Relaxed structures from a DFT study of Nb on Si's site in SiGe (F-43m); an ordered alloy

They can include metastable forms, forms that only their symmetry keeps from distorting, and reference structures, such as a clean host or a free molecule. Many lattices were held, and may come from another functional. Learned potentials proposed many of the starting structures, and made any amorphous part.

A supercell with the defect (108 Ge, 1 Nb and 107 Si atoms, charge +1), relaxed in r2SCAN:
216
Lattice="-0.0001 0 -16.6403 16.6402 0 0.0001 0 -16.6402 0" pbc="T T T"
Ge 2.779 -13.85 -16.635
Ge 8.325 -13.864 -16.637
Ge 13.892 -13.892 -16.615
Ge 0.001 -11.089 -16.636
Ge 11.098 -11.098 -16.638
Ge 13.864 -8.325 -16.637
Ge -0.001 -5.56 -16.627
Ge 13.85 -2.779 -16.635
Ge 5.559 0.001 -16.627
Ge 11.089 -0.001 -16.636
Ge 16.633 -16.634 -16.385
Si 1.373 -4.054 -15.36
Si 4.054 -1.373 -15.36
Si 1.387 -9.7 -15.253
Si 6.926 -9.69 -15.254
Si 4.143 -6.902 -15.27
Si 9.69 -6.926 -15.254
Si 6.902 -4.143 -15.27
Si 9.7 -1.387 -15.253
Si 12.472 -15.259 -15.244
Si 1.421 -15.179 -15.167
Si 6.942 -15.246 -15.245
Si 4.168 -12.467 -15.246
Si 9.705 -12.474 -15.249
Si 15.259 -12.472 -15.244
Si 12.474 -9.705 -15.249
Si 15.246 -6.942 -15.245
Si 12.467 -4.168 -15.246
Si 15.179 -1.421 -15.166
Ge 5.55 -13.863 -13.864
Ge 11.092 -13.861 -13.863
Ge 2.775 -11.084 -13.864
Ge 8.315 -11.084 -13.87
Ge 13.861 -11.092 -13.863
Ge -0.002 -8.321 -13.863
Ge 5.534 -8.297 -13.879
Ge 11.083 -8.315 -13.87
Ge 2.744 -5.48 -13.934
Ge 8.297 -5.535 -13.879
Ge 13.862 -5.55 -13.864
Ge -0.001 -2.787 -13.854
Ge 11.084 -2.775 -13.864
Ge 5.479 -2.744 -13.934
Ge 2.786 0.001 -13.854
Ge 8.321 0.002 -13.863
Ge 13.824 -16.63 -13.818
Ge 16.63 -13.825 -13.818
Si 9.706 -15.252 -12.476
Si 4.169 -15.246 -12.472
Si 15.25 -15.25 -12.464
Si 1.396 -12.454 -12.455
Si 6.933 -12.471 -12.48
Si 12.48 -12.48 -12.473
Si 4.159 -9.69 -12.488
Si 9.703 -9.703 -12.481
Si 15.252 -9.706 -12.476
Si 1.382 -6.897 -12.516
Si 6.925 -6.925 -12.488
Si 12.471 -6.933 -12.48
Si 9.69 -4.159 -12.488
Si 15.246 -4.169 -12.472
Si 4.143 -4.143 -12.512
Si 1.381 -1.381 -12.48
Si 6.897 -1.382 -12.517
Si 12.454 -1.396 -12.455
Ge 11.085 -16.638 -11.08
Ge 2.776 -13.864 -11.088
Ge 8.319 -13.862 -11.094
Ge 13.865 -13.865 -11.081
Ge 5.544 -11.084 -11.098
Ge 11.091 -11.091 -11.093
Ge 16.638 -11.086 -11.08
Ge 2.767 -8.299 -11.115
Ge 8.315 -8.315 -11.099
Ge 13.861 -8.32 -11.094
Ge -0.002 -5.551 -11.093
Ge 5.534 -5.535 -11.117
Ge 11.083 -5.544 -11.098
Ge 2.771 -2.771 -11.099
Ge 8.299 -2.767 -11.115
Ge 13.864 -2.776 -11.088
Ge 0 0 -11.088
Ge 5.551 0.002 -11.093
Si 1.388 -15.252 -9.705
Si 6.938 -15.252 -9.708
Si 12.481 -15.256 -9.697
Si 4.164 -12.474 -9.708
Si 9.707 -12.479 -9.706
Si 15.256 -12.481 -9.697
Si 1.392 -9.701 -9.713
Si 6.933 -9.703 -9.711
Si 12.479 -9.708 -9.706
Si 4.159 -6.926 -9.724
Si 9.703 -6.933 -9.711
Si 15.252 -6.938 -9.708
Si 1.387 -4.16 -9.713
Si 6.926 -4.159 -9.724
Si 12.474 -4.164 -9.708
Si 4.16 -1.387 -9.713
Si 9.7 -1.392 -9.713
Si 15.252 -1.388 -9.705
Ge 8.334 -16.638 -8.328
Ge 0.005 -13.872 -8.312
Ge 5.551 -13.861 -8.322
Ge 11.096 -13.866 -8.317
Ge 2.775 -11.098 -8.316
Ge 8.321 -11.09 -8.323
Ge 13.866 -11.096 -8.317
Ge 5.544 -8.315 -8.33
Ge 11.09 -8.321 -8.323
Ge 16.638 -8.334 -8.328
Ge 13.861 -5.551 -8.322
Ge 2.775 -5.55 -8.33
Ge 8.315 -5.544 -8.33
Ge 0.001 -2.777 -8.324
Ge 5.55 -2.775 -8.329
Ge 11.098 -2.775 -8.316
Ge 2.777 -0.001 -8.324
Ge 13.872 -0.005 -8.312
Si 1.396 -6.958 -6.959
Si 6.958 -1.396 -6.959
Si 4.17 -15.259 -6.942
Si 9.717 -15.256 -6.932
Si 15.256 -15.256 -6.925
Si 1.393 -12.497 -6.916
Si 6.941 -12.48 -6.934
Si 12.481 -12.481 -6.932
Si 4.164 -9.705 -6.94
Si 9.707 -9.708 -6.935
Si 15.256 -9.717 -6.932
Si 6.933 -6.933 -6.943
Si 12.48 -6.941 -6.934
Si 4.168 -4.168 -6.947
Si 9.705 -4.164 -6.94
Si 15.259 -4.17 -6.942
Si 1.394 -1.394 -6.943
Si 12.497 -1.393 -6.916
Ge 5.595 -16.63 -5.589
Ge 5.551 -11.092 -5.552
Ge 8.32 -8.32 -5.552
Ge 11.092 -5.551 -5.552
Ge 16.63 -5.595 -5.589
Ge 5.55 -5.55 -5.551
Ge 2.779 -2.779 -5.563
Ge 2.799 -13.892 -5.522
Ge 8.332 -13.865 -5.548
Ge 13.87 -13.87 -5.544
Ge 0.006 -11.102 -5.541
Ge 11.096 -11.096 -5.548
Ge 2.776 -8.325 -5.55
Ge 13.865 -8.332 -5.548
Ge 8.325 -2.776 -5.55
Ge 13.892 -2.799 -5.522
Ge 0.015 -0.015 -5.542
Ge 11.102 -0.006 -5.541
Si 12.489 -15.256 -4.157
Si 6.95 -15.25 -4.164
Si 4.17 -12.472 -4.155
Si 9.717 -12.481 -4.158
Si 15.256 -12.489 -4.157
Si 1.388 -9.708 -4.161
Si 6.938 -9.706 -4.162
Si 12.481 -9.717 -4.158
Si 4.169 -6.942 -4.168
Si 9.706 -6.938 -4.162
Si 15.25 -6.95 -4.164
Si 1.421 -4.247 -4.234
Si 6.942 -4.169 -4.168
Si 12.472 -4.17 -4.155
Si 4.247 -1.421 -4.234
Si 9.708 -1.388 -4.161
Si 1.403 -15.3 -4.114
Si 15.3 -1.404 -4.113
Ge 3.028 -16.633 -2.78
Ge 0.015 -13.871 -2.759
Ge 11.102 -13.872 -2.768
Ge 5.595 -13.825 -2.783
Ge 2.778 -11.089 -2.772
Ge 8.334 -11.086 -2.776
Ge 13.872 -11.102 -2.768
Ge 0 -8.326 -2.773
Ge 5.551 -8.321 -2.775
Ge 11.086 -8.334 -2.776
Ge 2.786 -5.559 -2.774
Ge 8.321 -5.551 -2.775
Ge 13.825 -5.595 -2.783
Ge 16.633 -3.028 -2.78
Ge 5.559 -2.786 -2.774
Ge 11.089 -2.778 -2.772
Ge 8.326 0 -2.773
Ge 13.871 -0.015 -2.758
Nb 0.868 -0.868 -1.905
Si 9.708 -15.252 -1.385
Si 15.3 -15.3 -1.37
Si 4.247 -15.179 -1.353
Si 1.394 -12.47 -1.38
Si 6.959 -12.454 -1.378
Si 12.498 -12.498 -1.38
Si 4.16 -9.7 -1.386
Si 9.701 -9.701 -1.381
Si 15.252 -9.708 -1.385
Si 12.454 -6.958 -1.378
Si 1.381 -6.934 -1.392
Si 6.897 -6.897 -1.391
Si 9.7 -4.161 -1.386
Si 15.179 -4.247 -1.352
Si 4.054 -4.054 -1.4
Si 6.934 -1.381 -1.392
Si 12.47 -1.394 -1.38
Ge 2.494 -2.494 -0.279
Ge 5.55 -11.084 0.001
Ge 2.771 -8.315 -0.002
Ge 8.299 -8.299 -0.007
Ge 5.48 -5.48 -0.029
Ge 11.084 -5.55 0.001
Ge 8.315 -2.771 -0.002
